* hafnon (HfSiO4), Ta at the Hf position: r2SCAN with HSE06 band edges (remark: spin-orbit coupling matters here, and is left out; less sure for a partly filled d or f shell; the host's gap may be too narrow; this method missed its lab check) charge-state transition level (+/0) referenced to the VBM 4.81 eV, charge-state transition level (+/0) under the CBM 2.43 eV, charge-state transition level (0/-) referenced to the VBM 6.33 eV, charge-state transition level (0/-) under the CBM 0.92 eV
* alpha-Si3N4, Re at the Si position, Wyckoff 6c, CN = 4 (N), d_avg = 1.74 Å: HSE06 (remark: spin-orbit coupling matters here, and is left out; less sure for a partly filled d or f shell; the carriers may be the host's own; a charge may not be stable; the host's gap may be too narrow) charge-state transition level (3-/4-) referenced to the VBM 5.75 eV, charge-state transition level (3-/4-) under the CBM 0.38 eV
* diamond cubic Si (Fd-3m), Os in an interstitial position, ground-state configuration in each charge state: HSE06 charge-state transition level (2+/+) referenced to the VBM 0.02 eV, pressure coefficient of the (+2/+1) charge transition level with respect to the valence band edge -3 meV/GPa, pressure coefficient of the (+2/+1) transition level relative to the conduction band, as depth below the CBM -15 meV/GPa
* Cs adatom defect in free-standing monolayer WS2 (2H phase): dielectric-dependent range-separated hybrid r2SCAN (remark: a shallow level, mostly set by the cell's size; depends on the cell's size; such values missed their lab check) charge-state transition level (+/0) referenced to the VBM 2.19 eV, charge-state transition level (+/0) under the CBM 0.74 eV, vacuum-aligned ε(+1/0) -4.24 eV
* wurtzite GaN (P63mc), P on N's site next to interstitial F, in its lowest form at each charge: HSE06 (remark: not checked against measurements) charge-state transition level (+/-) referenced to the VBM 1.50 eV, pressure coefficient of the (+1/-1) charge transition level with respect to the valence band edge 1 meV/GPa, pressure coefficient of the (+1/-1) transition level relative to the conduction band, as depth below the CBM 37 meV/GPa
* C-type Y2O3, Ag at the Y position, Wyckoff 8a site, 6-fold coordinated by O, mean neighbour distance 2.28 Å: DD-RSH-CAM (remark: less sure for a partly filled d or f shell; a charge may not be stable; the carriers may be the host's own; the host's gap may be too wide) charge-state transition level (2-/4-) referenced to the VBM 6.87 eV, charge-state transition level (2-/4-) under the CBM 0.22 eV
* monoclinic HfO2 (P21/c), Mo on Hf's site, net spin 2 μB at charge -2 and 1 μB at charge -3: HSE06 (remark: one charge is never the lowest (negative U)) charge-state transition level (2-/3-) referenced to the VBM 5.63 eV, charge-state transition level (2-/3-) under the CBM 0.08 eV
* β-Ga2O3 (C2/m), As at the O position, O site in a shell of 3 Ga, mean radius 1.87 Å, charge states +1 and 0 with net moments of 0 μB and 1 μB respectively, the 0 state being metastable: HSE06 (remark: one charge is never the lowest (negative U)) charge-state transition level (+/0) referenced to the VBM 3.69 eV, charge-state transition level (+/0) under the CBM 0.52 eV
* hexagonal La2O3 (P-3m1), Zn on La's site, net spin 1 μB at charge 0 and 0 μB at charge -1: HSE06 (remark: the same atoms are lower as another defect; the host itself traps this carrier about as well) charge-state transition level (0/-) referenced to the VBM 0.76 eV, charge-state transition level (0/-) under the CBM 4.48 eV
* cubic In2O3, pair made of an O vacancy defect and Mg at the In position, ground-state configuration in each charge state: HSEsol (remark: its two charges lie on unlike sites or axes; not checked against measurements) charge-state transition level (2+/+) referenced to the VBM 0.12 eV, pressure coefficient of the (+2/+1) charge transition level with respect to the valence band edge -3 meV/GPa, pressure coefficient of the (+2/+1) transition level relative to the conduction band, as depth below the CBM 37 meV/GPa
* h-BN (P63/mmc), interstitial Ni: G0W0@r2SCAN + r2SCAN+rVV10 relaxation energies (remark: a lower state may be missing; less sure for a partly filled d or f shell; a charge may not be stable; the host's gap may be too narrow; not converged with the cell's size; not checked against measurements) charge-state transition level (0/2-) referenced to the VBM 5.73 eV
* single Ru interstitial in silicon-rich amorphous SiN:H with 13% H content, mean over the most stable site of each cell: HSE06 on r2SCAN geometries (remark: not checked against measurements; the glass is a bond-switching model; a charge between them is left out, as it didn't stay on the guest; inside a band) charge-state transition level (4+/2+) referenced to the VBM -0.20 eV
* Se on Mo's site in free-standing monolayer 2H-MoSe2: dielectric-dependent range-separated hybrid r2SCAN (remark: the defect holds the carrier little better than the perfect sheet does; an unsure charge correction; such values missed their lab check) charge-state transition level (-/2-) referenced to the VBM 2.62 eV, charge-state transition level (-/2-) under the CBM -0.18 eV, vacuum-aligned ε(-1/-2) -3.37 eV
* monoclinic ZrO2, Os at the Zr position, ground-state configuration in each charge state: DD-r2SCAN (remark: not checked against measurements) charge-state transition level (+/0) referenced to the VBM 3.14 eV, pressure coefficient of the (+1/0) charge transition level with respect to the valence band edge 8 meV/GPa, pressure coefficient of the (+1/0) transition level relative to the conduction band, as depth below the CBM -6 meV/GPa
* 3C-SiC, Cl at the C position: HSE06 charge-state transition level (3+/2+) referenced to the VBM 1.39 eV, charge-state transition level (3+/2+) under the CBM 0.83 eV, charge-state transition level (2+/+) referenced to the VBM 1.73 eV, charge-state transition level (2+/+) under the CBM 0.50 eV
* InGaZnO4 (P2/m), Fe at the Ga position, ordered cations, spin moment of 4 μB in the +1 charge state and 5 μB in the 0 charge state: DD-r2SCAN charge-state transition level (+/0) referenced to the VBM 0.85 eV, charge-state transition level (+/0) under the CBM 3.23 eV
* low quartz (SiO2), Na in an interstitial position, spin magnetic moments of 1 and 0 μB in charge states 0 and -1, respectively, metastable in charge state 0: HSE06 (remark: one charge is never the lowest (negative U)) charge-state transition level (0/-) referenced to the VBM 5.36 eV, charge-state transition level (0/-) under the CBM 2.47 eV
* interstitial molybdenum embedded within a suspended 2H-phase MoS2 monolayer subjected to 2% equibiaxial compression: dielectric-dependent range-separated hybrid r2SCAN (remark: the same atoms are lower as another defect; such values missed their lab check) charge-state transition level (+/0) referenced to the VBM 0.55 eV, charge-state transition level (+/0) under the CBM 2.46 eV, vacuum-aligned ε(+1/0) -6.02 eV, charge-state transition level (0/-) referenced to the VBM 2.56 eV, charge-state transition level (0/-) under the CBM 0.45 eV, vacuum-aligned ε(0/-1) -4.01 eV
* alpha-As2Te3 (C2/m), Hf on As's site, on the 4i site with 6 Te neighbours at a mean 2.87 Å: DD-RSH-CAM + a hydrogenic model with r2SCAN's band mass (remark: spin-orbit coupling matters here, and is left out; less sure for a partly filled d or f shell; this method missed its lab check) charge-state transition level (+/0) referenced to the VBM 0.61 eV, charge-state transition level (+/0) under the CBM 0.00 eV
* α-SnO (P4/nmm), interstitial Ag: r2SCAN+rVV10 with HSE06 band edges + a hydrogenic model with r2SCAN's band mass (remark: an unsure finite-size correction; a lower state may be missing; less sure for a partly filled d or f shell; this method missed its lab check) charge-state transition level (+/0) referenced to the VBM 0.26 eV, charge-state transition level (+/0) under the CBM 0.01 eV
* F at the Se position paired with a vacancy of Se across the layer in a free-standing 2H-WSe2 monolayer: r2SCAN+rVV10+SOC (remark: such values missed their lab check) charge-state transition level (+/0) referenced to the VBM 0.36 eV, charge-state transition level (+/0) under the CBM 1.05 eV, vacuum-aligned ε(+1/0) -4.73 eV, charge-state transition level (0/-) referenced to the VBM 1.27 eV, charge-state transition level (0/-) under the CBM 0.14 eV, vacuum-aligned ε(0/-1) -3.82 eV
* YAG (Y3Al5O12), Si at the O position: G0W0@r2SCAN + r2SCAN relaxation energies (remark: the host's gap may be too narrow; not converged with the cell's size; not checked against measurements) charge-state transition level (2+/0) referenced to the VBM 5.07 eV
* zinc-blende AlAs (F-43m), Al on As's site, in its lowest form at each charge: HSE06 (remark: not checked against measurements) charge-state transition level (+/0) referenced to the VBM 0.75 eV, pressure coefficient of the (+1/0) charge transition level with respect to the valence band edge -4 meV/GPa, pressure coefficient of the (+1/0) transition level relative to the conduction band, as depth below the CBM -18 meV/GPa
* wurtzite ZnO, pair made of H in an interstitial position and a Zn vacancy defect, ground-state configuration in each charge state: HSEsol (remark: not checked against measurements) charge-state transition level (0/-) referenced to the VBM 0.58 eV, pressure coefficient of the (0/-1) charge transition level with respect to the valence band edge -12 meV/GPa, pressure coefficient of the (0/-1) transition level relative to the conduction band, as depth below the CBM 26 meV/GPa